DFT results

At the LAK on r2SCAN geometries level, a Zn atom (with a share of the trapped electrons; neighbours O at 1.93, 1.99 and 2.12 Å; nearest metal In at 2.69 Å; 2.92 Å from the defect) at interstitial H (charge -1; as a hydroxyl; nearest metals Ga at 2.5 Å, In at 2.6 Å, Zn at 2.8 Å, Zn at 2.9 Å and In at 3.1 Å) in non-crystalline InGaZnO4 (remark: such values missed their lab check; a learned potential made the glass; it may ionize in a larger cell; metals trap two of the electrons, and in HSE06 such forms are almost never as stable as charge +1) shows a zinc-67 quadrupolar coupling C_Q of 33.8 MHz and a quadrupole asymmetry parameter η of 0.58.